DFT results

According to r2SCAN with HSE06 band edges, H at an interstitial site (Hᵢ) in monoclinic YSc₅N₆ (space group C2/m, monoclinic) has an E(1+/0) - E_VBM of 0.95 eV and an E_CBM - E(1+/0) of 0.00 eV.

According to DD-RSH-CAM, a missing As atom (v_As) in orthorhombic ZnSiAsP (space group I2₁2₁2₁, orthorhombic) has an E(1+/0) - E_VBM of 0.65 eV, an E_CBM - E(1+/0) of 1.21 eV, an E(0/1-) - E_VBM of 0.83 eV and an E_CBM - E(0/1-) of 1.02 eV.

According to HSE06, Ce on Na's site in antifluorite Na2S (space group Fm-3m) (remark: further charges may be stable) has an E(2+/1+) - E_VBM of 2.86 eV and an E_CBM - E(2+/1+) of 0.67 eV.

At the HSE06 level, Sc vacancy in ScGa3N4 (space group Cm) (remark: further charges may be stable) shows an E(3+/2+) - E_VBM of 1.11 eV, an E_CBM - E(3+/2+) of 2.28 eV, an E(2+/1+) - E_VBM of 1.61 eV, an E_CBM - E(2+/1+) of 1.78 eV, an E(1+/1-) - E_VBM of 1.67 eV and an E_CBM - E(1+/1-) of 1.72 eV.

According to r2SCAN with HSE06 band edges, substitutional Al on the Ge site (Al_Ge) in monoclinic Cu₂HgGeSeS₃ (space group Cm, monoclinic) has an E(0/1-) - E_VBM of 0.04 eV and an E_CBM - E(0/1-) of 0.90 eV.

At the r2SCAN with HSE06 band edges level, substitutional vanadium on the Al site in monoclinic Ag₂Al₂SeS₃ (space group C2, monoclinic) shows an E(2+/1+) - E_VBM of 0.18 eV, an E_CBM - E(2+/1+) of 2.73 eV, an E(1+/0) - E_VBM of 0.89 eV, an E_CBM - E(1+/0) of 2.03 eV, an E(0/1-) - E_VBM of 2.58 eV and an E_CBM - E(0/1-) of 0.34 eV.

According to r2SCAN, substitutional Sr on the Zr site adjacent to substitutional C on the O site (Sr_Zr–C_O) in monoclinic zirconium(IV) oxide has an E(2+/0) - E_VBM of 2.50 eV, an E(0/1-) - E_VBM of 2.50 eV, an E(1-/2-) - E_VBM of 2.83 eV and an E(2-/4-) - E_VBM of 3.10 eV.

At the HSE06 level, Zr on Ba's site in BaZrO3 (space group R-3c) (remark: further charges may be stable) shows an E(2+/1+) - E_VBM of 4.01 eV and an E_CBM - E(2+/1+) of 0.69 eV.

According to r2SCAN+rVV10 with HSE06 band edges, Ge vacancy in Sc2GeTe4 (space group C2/m) has an E(0/1-) - E_VBM of 0.00 eV, an E_CBM - E(0/1-) of 0.80 eV, an E(1-/2-) - E_VBM of 0.02 eV and an E_CBM - E(1-/2-) of 0.78 eV.

According to r2SCAN with HSE06 band edges, substitutional Cl on the O site (Cl_O) in orthorhombic strontium indium oxide (SrIn₂O₄) (space group Pnma, orthorhombic) (crystallographic site 4c, frac. coords. [0.48, 0.25, 0.28]) (remark: further charges may be stable) has an E(1+/0) - E_VBM of 3.44 eV and an E_CBM - E(1+/0) of 0.02 eV.

At the HSE06 level, substitutional Hf on the Ga site (Hf_Ga) in beta-gallium sesquioxide (space group C2/m, monoclinic) (Wyckoff 4i, at 0.34 0 0.19 in direct coordinates) (remark: further charges may be stable) shows an E(1+/0) - E_VBM of 4.18 eV and an E_CBM - E(1+/0) of 0.03 eV.

According to HSE06, a missing Ga atom (v_Ga) in monoclinic Na₈Ga₂O₇ (space group P2₁/c, monoclinic) (reduced coordinates (0.19, 0.72, 0.15), position 4e) (remark: further charges may be stable) has an E(1-/2-) - E_VBM of 2.70 eV, an E_CBM - E(1-/2-) of 1.28 eV, an E(2-/3-) - E_VBM of 3.17 eV and an E_CBM - E(2-/3-) of 0.81 eV.

At the HSE06 level, substitutional Si on the Ga site adjacent to substitutional O on the As site (Si_Ga–O_As) in gallium monoarsenide (GaAs) shows an E(2+/0) - E_VBM of 0.60 eV and an E_CBM - E(2+/0) of 0.75 eV.

At the r2SCAN with HSE06 band edges level, substitutional F on the O site (F_O) in triclinic BaAl₂(P₂O₇)₂ (space group P-1, triclinic) (Wyckoff 2i, at 0.23 0.64 0.98 in direct coordinates) shows an E(1+/1-) - E_VBM of 4.09 eV and an E_CBM - E(1+/1-) of 3.38 eV.

According to DD-RSH-CAM, V on Al's site in BaAl(BO3)F2 (space group P-62c) has an E(2+/1+) - E_VBM of 1.91 eV, an E_CBM - E(2+/1+) of 9.04 eV, an E(1+/0) - E_VBM of 4.01 eV, an E_CBM - E(1+/0) of 6.94 eV, an E(0/1-) - E_VBM of 7.16 eV and an E_CBM - E(0/1-) of 3.79 eV.

According to HSE06, substitutional vanadium on the Ga site in CuAu-ordered Ga₀.₅Al₀.₅N has an E(2+/1+) - E_VBM of 1.07 eV, an E_CBM - E(2+/1+) of 3.10 eV, an E(1+/0) - E_VBM of 2.07 eV and an E_CBM - E(1+/0) of 2.10 eV.